Calculated properties

Fe2CuGa (P4/mmm) by r²SCAN → reflectance (450 nm) 53 %, reflectance (550 nm) 56 %, reflectance (633 nm) 57 %, reflectance (650 nm) 57 %
Ac2MnO6Sc (P4/mmm, no. 123) by r2SCAN+U → reflectance (450 nm) 13 %, reflectance (550 nm) 11 %, reflectance (633 nm) 9 %, reflectance (650 nm) 8 %
MoRuZr2 (P4/mmm, no. 123) by r²SCAN → reflectance (450 nm) 48 %, reflectance (550 nm) 54 %, reflectance (633 nm) 58 %, reflectance (650 nm) 59 %
Ga5Pt2Sr5 (C2/m, no. 12) by r²SCAN → reflectance (450 nm) 49 %, reflectance (550 nm) 55 %, reflectance (633 nm) 60 %, reflectance (650 nm) 62 %
MgScZr6 (Amm2, no. 38) by r²SCAN → reflectance (450 nm) 59 %, reflectance (550 nm) 59 %, reflectance (633 nm) 57 %, reflectance (650 nm) 57 %
AsC2SiV4 (P-6m2, no. 187) by r²SCAN → reflectance (450 nm) 43 %, reflectance (550 nm) 53 %, reflectance (633 nm) 56 %, reflectance (650 nm) 56 %
In5La9Ru4 (I4/mmm, no. 139) by r²SCAN → reflectance (450 nm) 53 %, reflectance (550 nm) 51 %, reflectance (633 nm) 48 %, reflectance (650 nm) 48 %
C4HfZr4 (I4/m, no. 87) by r²SCAN → reflectance (450 nm) 41 %, reflectance (550 nm) 45 %, reflectance (633 nm) 45 %, reflectance (650 nm) 46 %
O6SbScYb2 (P21/c, no. 14) by r²SCAN → reflectance (450 nm) 11 %, reflectance (550 nm) 3 %, reflectance (633 nm) 21 %, reflectance (650 nm) 24 %
BaLa5 (P4/mmm, no. 123) by r²SCAN → reflectance (450 nm) 68 %, reflectance (550 nm) 66 %, reflectance (633 nm) 67 %, reflectance (650 nm) 67 %
La5N4O (Immm, no. 71) by r²SCAN → reflectance (450 nm) 20 %, reflectance (550 nm) 19 %, reflectance (633 nm) 17 %, reflectance (650 nm) 16 %
Se4TaW (P-6m2, no. 187) by r2SCAN+rVV10 → reflectance (450 nm) 43 %, reflectance (550 nm) 33 %, reflectance (633 nm) 32 %, reflectance (650 nm) 32 %